NbPd₆Al (P4/mmm) / DFT-r2SCAN / bulk modulus 198 GPa
Y₄ThN₅ (C2/m) / DFT-r2SCAN / net magnetic moment 0.00 μB per atom
K₂WO₄ (I4/mmm) / DFT-r2SCAN / formation energy -2.28 eV per atom [experiment: K2WO4 (C2/m): formation enthalpy -1581 kJ/mol]
Y₃BiS₆ (P2₁/m) / DFT-r2SCAN / formation energy -1.89 eV per atom
Y5Sn3 (P63/mcm) / r2SCAN+rVV10 / shear modulus 50 GPa / Young's modulus 120 GPa
Zn3Cr3O8 (R-3m) / r2SCAN+rVV10 / formation energy -2.11 eV per atom
Gd₃CuO₆ (Ia3̄) / r2SCAN+rVV10 / net magnetic moment 1.90 μB per atom
WGeAs (C2/m) / DFT-r2SCAN / density 10.85 g/cm³ / energy above competing phases 37 meV/atom / cohesive energy 4.92 eV/atom / states at Fermi level 0.18 per eV per atom